Simulation summary

We ran G0W0@ωB97X-D3(BJ)//ωB97X-D3(BJ) on gaseous AlH2(SH) (name: dihydrido(sulfanyl)aluminium) and found that its binding energy of occupied level 1, counted from the highest, with levels of like energy grouped is 10.3 eV. When gaseous TeI3 (name: tellurium triiodide) is calculated with G0W0@ωB97X-D3(BJ)//ωB97X-D3(BJ) (remark: not checked against measurements), the binding energy of occupied level 1, counted from the highest, with levels of like energy grouped is 8.1 eV, the binding energy of occupied level 2, counted from the highest, with levels of like energy grouped is 9.1 eV, the binding energy of occupied level 3, counted from the highest, with levels of like energy grouped is 9.4 eV, the binding energy of occupied level 4, counted from the highest, with levels of like energy grouped is 9.6 eV, the binding energy of occupied level 5, counted from the highest, with levels of like energy grouped is 9.9 eV and the binding energy of occupied level 6, counted from the highest, with levels of like energy grouped is 10.0 eV. We ran G0W0@ωB97X-D3(BJ)//ωB97X-D3(BJ) on gaseous SiF3(OSiMe3) (name: trifluoro(trimethylsiloxy)silane) and found that its binding energy of occupied level 1, counted from the highest, with levels of like energy grouped is 11.3 eV, its binding energy of occupied level 2, counted from the highest, with levels of like energy grouped is 13.5 eV, its binding energy of occupied level 3, counted from the highest, with levels of like energy grouped is 14.0 eV, its binding energy of occupied level 4, counted from the highest, with levels of like energy grouped is 14.2 eV, its binding energy of occupied level 5, counted from the highest, with levels of like energy grouped is 14.5 eV and its binding energy of occupied level 6, counted from the highest, with levels of like energy grouped is 14.6 eV. When gaseous SiMe2(nPr) (name: dimethyl(propyl)silicon) is calculated with G0W0@ωB97X-D3(BJ)//ωB97X-D3(BJ) (remark: not checked against measurements), the binding energy of occupied level 1, counted from the highest, with levels of like energy grouped is 7.4 eV, the binding energy of occupied level 2, counted from the highest, with levels of like energy grouped is 10.4 eV, the binding energy of occupied level 3, counted from the highest, with levels of like energy grouped is 11.0 eV, the binding energy of occupied level 4, counted from the highest, with levels of like energy grouped is 12.2 eV, the binding energy of occupied level 5, counted from the highest, with levels of like energy grouped is 12.2 eV and the binding energy of occupied level 6, counted from the highest, with levels of like energy grouped is 12.8 eV. When gaseous GaMe2(OtBu) (name: (tert-butoxo)dimethylgallium) is calculated with G0W0@ωB97X-D3(BJ)//ωB97X-D3(BJ), the binding energy of occupied level 1, counted from the highest, with levels of like energy grouped is 9.6 eV. When gaseous GaMe2(OEt) (name: ethoxodimethylgallium) is calculated with G0W0@ωB97X-D3(BJ)//ωB97X-D3(BJ), the binding energy of occupied level 1, counted from the highest, with levels of like energy grouped is 9.9 eV. When gaseous InCl(OtBu) (name: (tert-butoxo)chloroindium) is calculated with G0W0@ωB97X-D3(BJ)//ωB97X-D3(BJ) (remark: not checked against measurements), the binding energy of occupied level 1, counted from the highest, with levels of like energy grouped is 8.5 eV, the binding energy of occupied level 2, counted from the highest, with levels of like energy grouped is 10.0 eV, the binding energy of occupied level 3, counted from the highest, with levels of like energy grouped is 10.1 eV, the binding energy of occupied level 4, counted from the highest, with levels of like energy grouped is 10.9 eV, the binding energy of occupied level 5, counted from the highest, with levels of like energy grouped is 11.2 eV and the binding energy of occupied level 6, counted from the highest, with levels of like energy grouped is 12.3 eV. When gaseous Mo(CO)4(N2) (name: tetracarbonyl(dinitrogen)molybdenum) is calculated with G0W0@ωB97X-D3(BJ)//ωB97X-D3(BJ) (remark: not checked against measurements), the binding energy of occupied level 1, counted from the highest, with levels of like energy grouped is 8.0 eV, the binding energy of occupied level 2, counted from the highest, with levels of like energy grouped is 8.1 eV, the binding energy of occupied level 3, counted from the highest, with levels of like energy grouped is 13.7 eV, the binding energy of occupied level 4, counted from the highest, with levels of like energy grouped is 14.3 eV, the binding energy of occupied level 5, counted from the highest, with levels of like energy grouped is 14.9 eV and the binding energy of occupied level 6, counted from the highest, with levels of like energy grouped is 15.3 eV. When gaseous BO2 (name: boron dioxide) is calculated with G0W0@ωB97X-D3(BJ)//ωB97X-D3(BJ) (remark: not checked against measurements), the binding energy of occupied level 1, counted from the highest, with levels of like energy grouped is 13.2 eV, the binding energy of occupied level 2, counted from the highest, with levels of like energy grouped is 13.7 eV, the binding energy of occupied level 3, counted from the highest, with levels of like energy grouped is 13.9 eV, the binding energy of occupied level 4, counted from the highest, with levels of like energy grouped is 14.7 eV, the binding energy of occupied level 5, counted from the highest, with levels of like energy grouped is 15.3 eV and the binding energy of occupied level 6, counted from the highest, with levels of like energy grouped is 15.7 eV. We ran G0W0@ωB97X-D3(BJ)//ωB97X-D3(BJ) on gaseous GaMe(NEt2) (name: (diethylamido)(methyl)gallium) (remark: not checked against measurements) and found that its binding energy of occupied level 1, counted from the highest, with levels of like energy grouped is 7.2 eV, its binding energy of occupied level 2, counted from the highest, with levels of like energy grouped is 8.1 eV, its binding energy of occupied level 3, counted from the highest, with levels of like energy grouped is 10.2 eV, its binding energy of occupied level 4, counted from the highest, with levels of like energy grouped is 10.7 eV, its binding energy of occupied level 5, counted from the highest, with levels of like energy grouped is 12.0 eV and its binding energy of occupied level 6, counted from the highest, with levels of like energy grouped is 12.4 eV. When gaseous GaMe2(NEt2) (name: (diethylamido)dimethylgallium) is calculated with G0W0@ωB97X-D3(BJ)//ωB97X-D3(BJ), the binding energy of occupied level 1, counted from the highest, with levels of like energy grouped is 8.0 eV. When gaseous RuH(CO)4 (name: tetracarbonylhydridoruthenium) is calculated with G0W0@ωB97X-D3(BJ)//ωB97X-D3(BJ) (remark: not checked against measurements), the binding energy of occupied level 1, counted from the highest, with levels of like energy grouped is 7.6 eV, the binding energy of occupied level 2, counted from the highest, with levels of like energy grouped is 9.8 eV, the binding energy of occupied level 3, counted from the highest, with levels of like energy grouped is 10.1 eV, the binding energy of occupied level 4, counted from the highest, with levels of like energy grouped is 10.4 eV, the binding energy of occupied level 5, counted from the highest, with levels of like energy grouped is 11.0 eV and the binding energy of occupied level 6, counted from the highest, with levels of like energy grouped is 14.7 eV.